When Er substituting for Ti (Er_Ti) in tetragonal PbTiO3 is calculated with DD-RSH-CAM (remark: this charge state isn't settled), the dNN(Er–O) at q = +1 is 2.15 angstrom, the displacement of Er from the lattice site in charge state +1 is 0.06 angstrom, the dNN(Er–O) at q = 0 is 2.16 angstrom, the displacement of Er from the lattice site in charge state 0 is 0.01 angstrom, the dNN(Er–O) at q = -1 is 2.10 angstrom and the displacement of Er from the lattice site in charge state -1 is 0.10 angstrom.